Calculations on gaseous BMe2(NC4H8) (name: dimethyl(pyrrolidino)borane) with ωB97M-V//ωB97X-D3(BJ) yield a N 2p share of the orbital emptied by vertical ionization of 62 %, a H 1s share of the orbital emptied by vertical ionization of 19 %, a B 2p share of the orbital emptied by vertical ionization of 9 %, a C 2p share of the orbital emptied by vertical ionization of 8 % and a root-mean-square radius of the orbital emptied by vertical ionization of 1.6 Å. Calculations on gaseous PCl2(NiPr2) (name: dichloro(diisopropylamino)phosphine) with ωB97M-V//ωB97X-D3(BJ) yield a N 2p share of the orbital emptied by vertical ionization of 63 %, a C 2p share of the orbital emptied by vertical ionization of 16 %, a Cl 3p share of the orbital emptied by vertical ionization of 12 % and a root-mean-square radius of the orbital emptied by vertical ionization of 1.8 Å.